Computed values

According to AM05, Li3LaAs2 (space group P-3m1) (remark: doubtful: it includes the strain energy of another functional's geometry) has an E_f of -1.03 eV atom⁻¹.
At the LDA level, TlHClBr (space group No. 8) (remark: doubtful: it includes the strain energy of another functional's geometry) shows an E_f of -0.76 eV atom⁻¹.
At the N12 level, AgCuIn2TeS3 (space group No. 8) shows an E_f of -0.33 eV atom⁻¹.
In the lab, RbHS (R-3m) shows a formation enthalpy of -62.4 kcal/mol (298 K). According to r²SCAN, RbHS (space group No. 63) has an E_f of -0.92 eV atom⁻¹.
According to GGA-PBEsol, RbKNaReO4 (space group No. 82) has an E_f of -1.67 eV atom⁻¹.
According to WC, K2MnCl4Br2 (space group No. 139) (remark: doubtful: it includes the strain energy of another functional's geometry) has an E_f of -1.56 eV atom⁻¹.
At the r²SCAN level, ZrPtZn2 (space group No. 216) shows an E_f of -0.66 eV atom⁻¹.
According to TM, CuAg3N4C4O4 (space group No. 2) (remark: doubtful: it includes the strain energy of another functional's geometry) has an E_f of 0.41 eV atom⁻¹.
At the r²SCAN level, Sr2AuN (space group No. 166) shows an E_f of -0.75 eV atom⁻¹.
In the lab, ScOCl (Pmmn) shows a formation enthalpy of -957.3 kJ/mol (298 K). At the rVV10 level, ScOCl (space group Pmmn) shows an E_f of -3.17 eV atom⁻¹.
At the r²SCAN level, Mg3ScNi4 (space group No. 123) shows an E_f of -0.19 eV atom⁻¹.
According to LAK, Na2LiRhH6 (space group No. 225) (remark: doubtful: it includes the strain energy of another functional's geometry) has an E_f of -0.45 eV atom⁻¹.
According to PET-OMat-S (machine-learned potential), Ca2Mn2CuNiAs4 (space group No. 24) has an E_f of -0.49 eV atom⁻¹.
According to GGA-PBEsol, Ca4Zn3Sn (space group R-3m) has an E_f of -0.35 eV atom⁻¹.
At the HSE level, CaPb4Se5 (space group I4/m) shows an E_f of -0.93 eV atom⁻¹.
At the HSE level, Ta2MoMn (space group No. 123) (remark: doubtful: it includes the strain energy of another functional's geometry) shows an E_f of 0.15 eV atom⁻¹.
At the HSE level, Zr4TaN4 (space group I4/m) (remark: doubtful: it includes the strain energy of another functional's geometry) shows an E_f of -1.60 eV atom⁻¹.
At the MACE-MPA-0 (machine-learned potential) level, Ti5NbZn6 (space group Immm) shows an E_f of -0.18 eV atom⁻¹.
At the LDA level, Sc4AgZn (space group No. 123) (remark: doubtful: it includes the strain energy of another functional's geometry) shows an E_f of -0.19 eV atom⁻¹.
At the PET-MAD-S 1.6 (machine-learned potential) level, BaAlSiF (space group No. 129) shows an E_f of -1.83 eV atom⁻¹.
At the HSE level, MgYPd (space group No. 189) (remark: doubtful: it includes the strain energy of another functional's geometry) shows an E_f of -0.79 eV atom⁻¹.
At the MS-B86bl level, Ta3MoC4 (space group No. 221) shows an E_f of -0.38 eV atom⁻¹.
At the HSE level, Be3ZnTe4 (space group No. 215) shows an E_f of -0.50 eV atom⁻¹.
According to r2SCAN+rVV10, ordered CoSi0.5Ge0.5 (space group No. 8) (remark: doubtful: it includes the strain energy of another functional's geometry) has an E_f of -0.23 eV atom⁻¹.
At the rVV10 level, an ultrathin sheet of CuAs2Se (space group No. 156) (1 layer) shows an E_f of 0.12 eV atom⁻¹.
At the r2SCAN+SOC level, AuInSb (space group No. 216) (remark: doubtful: it includes the strain energy of another functional's geometry) shows an E_f of -0.08 eV atom⁻¹.
According to GGA-PBEsol, Cd4Zn6Te3SSe6 (space group No. 6) has an E_f of -0.51 eV atom⁻¹.
At the r²SCAN level, Ca3Pd4Bi2 (space group No. 12) shows an E_f of -0.71 eV atom⁻¹.
At the PET-OMAD-S+D3(BJ) (machine-learned potential) level, CsLiPbSe2 (space group C2/m) shows an E_f of -0.92 eV atom⁻¹.
In experiments on NbB2 (P6/mmm), the formation enthalpy is -60 kcal/mol, or -0.867 eV/atom (298 K). At the MS2 level, NbB2 (space group P63/mmc) (remark: doubtful: it includes the strain energy of another functional's geometry) shows an E_f of -0.64 eV atom⁻¹.
At the HSE level, AgInZrTe3 (space group No. 11) (remark: doubtful: it includes the strain energy of another functional's geometry) shows an E_f of -0.63 eV atom⁻¹.
According to HSE, BaMgCu (space group No. 129) (remark: doubtful: it includes the strain energy of another functional's geometry) has an E_f of -0.04 eV atom⁻¹.